First-principles data

the gas-phase release of a singly charged chlorine cation from SiCl2BrI⁺ to form SiClBrI was studied in ωB97M-V//ωB97X-D3(BJ) (remark: not checked against measurements), where its ΔE_diss(0 K) equals 7.76 eV.
pseudomorphic Ru on Ag(110) was studied in RPBE (remark: the same calculation in r2SCAN+rVV10 missed its lab check on wetting), where its incremental formation energy per atom of layer 1 vs. unstrained bulk metal (negative values indicate wetting) equals 2.54 eV, its excess surface energy of the monolayer-covered substrate over the bare substrate, bulk-metal reference equals 3.24 J m⁻², its adsorption energy per atom of the first monolayer, free-atom reference (positive = exothermic) equals 3.44 eV and its first-monolayer subsurface energy relative to the surface overlayer, per atom (negative if burial is favoured) equals -0.56 eV.
cyclo[CCH2CH(O)CHCHCH](ads) + O(ads) → cyclo[CCHCH(O)CHCHCH](ads) + OH(ads) on Mo(110) was studied in rev-vdW-DF2 (remark: this method missed its lab check), where its activation barrier with respect to the separately adsorbed reactants equals 1.44 eV.
Within rev-vdW-DF2, a 3-layer WSe2 slab with the stacking sequence AbA BcB AbA (anions in capital letters, lowest plane first, gate-doped equally from both sides, carrier distribution at 300 K, atoms not allowed to move) (remark: not checked against measurements) is found to have a fraction of free carriers localised on layer 1 from the bottom at a hole concentration of 3×10¹³ cm⁻² of 0.23, a fraction of free carriers localised on layer 2 from the bottom at a hole concentration of 3×10¹³ cm⁻² of 0.54, a fraction of free carriers localised on layer 3 from the bottom at a hole concentration of 3×10¹³ cm⁻² of 0.23, a fraction of free carriers localised on layer 1 from the bottom at a hole concentration of 1×10¹³ cm⁻² of 0.20, a fraction of free carriers localised on layer 2 from the bottom at a hole concentration of 1×10¹³ cm⁻² of 0.59 and a fraction of free carriers localised on layer 3 from the bottom at a hole concentration of 1×10¹³ cm⁻² of 0.20.
Si(OH)3-OH(aq) (bond at the dash intact, prior to any attack) was studied in ωB97M-V/SMD//B3LYP-D4, where its Si–O(leaving group) Wiberg bond index equals 0.75, its IAO net charge q(Si) of the central atom equals 1.97 e, its leaving-oxygen IAO charge equals -0.92 e, its HOMO energy equals -11.397 eV and its LUMO energy (may be a diffuse state) equals 0.559 eV.
the reaction Rh(CH2CHCH2)2* → Rh(CH2CHCH2)(CH2CHCH)* + H* on Rh(211) was studied in r²SCAN+rVV10//rev-vdW-DF2 (remark: the same calculation in rev-vdW-DF2 missed its lab check; the slab's lower magnetic state isn't used), where its activation energy (Ea) relative to the adsorbed reactant state equals 0.59 eV.
one K adatom on defective free-standing monolayer 1T-PtSe2 (one Pt vacancy) (adsorption from the upper side, 47 sheet atoms per supercell) was studied in HSE06+rVV10 on r²SCAN+rVV10 geometries, where its absolute HOMO level on the vacuum scale, atom side equals -4.34 eV and its LUMO level, with the atom-side vacuum level as zero equals -3.74 eV.
An O atom (bonded to C, and to Zn of the surface) of intact adsorbed CO2 on InGaZnO4 (amorphous, bare surface) (adsorbed at a surface density of 0.86 × 10¹⁴ per cm²) was studied in PBEsol ΔSCF on r²SCAN+rVV10 geometries (remark: not checked against measurements; one small patch, and a learned potential made the glass; a bond of the surface opens), where its O 1s binding energy minus that of O bonded to C in gaseous CO2 equals -3.52 eV.
Within r²SCAN-D4//PBE0-D3(BJ), gaseous Fe(dmamp)3 (dmamp: 1-dimethylamino-2-methyl-2-propoxo) is found to have an energy of the quartet relative to the sextet of 45.3 kJ/mol.
thermal ALD of Al3Sc on Al/Sc-terminated Al3Sc(111) from Sc(MeCp)3, then AlCl3, then H2 (doses: 10 Pa for 2 s then 100 Pa for 10 s then 100 Pa for 10 s, with 5 s purges) was studied in a mean-field microkinetic model on rev-vdW-DF2 (worse than guessing on published processes) (remark: this model missed its lab check; growth from the precursor alone may be false; the precursor already loosens a ligand as it lands; the model has no sink for the precursor's carbon, so any that stays limits growth; saturation is unsure, as dense layers rebuild the surface; etching, with solid C favoured; that may be false, as this functional puts deposition too far uphill; the amount may depend on the film's assumed reach), where its net growth per cycle (GPC) of Al at 400 °C equals -11 atoms/nm² and its net growth per cycle (GPC) of Sc at 400 °C equals -3.8 atoms/nm².
Within rev-vdW-DF2, an ordered monolayer of the amine C8H19N (R-NH2 → RNH2*, R = octyl) on α-Al2O3 (surface orientation (0001), no adsorbates) (packing density 3.41 molecules/nm², 2 per supercell) (remark: this kind of calculation missed its lab check; such tilts were far too large) is found to have a mean θ_tilt (tail axis to surface normal) of 52.5 deg.
the gas-phase silylation Ni(CH2CHCH2)Cp + Si2H6 → Ni(SiH3)Cp + SiH3CH2CHCH2 was studied in ωB97M-V//ωB97X-D3(BJ) (remark: not checked against measurements; the saddle lies below the separated products), where its ΔH‡(298 K) relative to separated reactants on the singlet surface equals 46.9 kJ/mol.